DFT results

* InGaN2 in I-42d, N on In's site: r2SCAN with HSE06 band edges double donor level (2+/1+) above E$_{v}$ 0.53 eV, double donor level (2+/1+) below E$_{c}$ 0.96 eV
* CuAu-ordered GaAlAs$_{2}$, As$_{Ga}$ defect: r2SCAN with HSE06 band edges double donor level (2+/1+) above E$_{v}$ 0.38 eV, double donor level (2+/1+) below E$_{c}$ 1.46 eV, donor level (1+/0) above E$_{v}$ 0.82 eV, donor level (1+/0) below E$_{c}$ 1.03 eV
* CoSn3 in Cmce, (110) surface, ending in half a plane of Sn over half a plane of Sn and Sn: r²SCAN γ$_{surf}$ 0.78 J m⁻²
* TiRu3O8 in Immm, (110) surface, ending in half a plane of Ti over O: r²SCAN magnetization integrated within the sphere around each topmost Ru atom 0.59 Bohr magnetons